Calculated properties

Within HSE06 on r2SCAN geometries, an O atom (bonded to 1 In, 2 Ga and 1 Zn at 1.81 to 2.35 Å) in amorphous InGaZnO4 quenched at 270 K/ps (defect-free, quenched sample 7) (remark: such values missed their lab check; a learned potential made the glass) is found to have an electric quadrupole coupling constant C_Q of the O-17 nucleus of 2.35 MHz.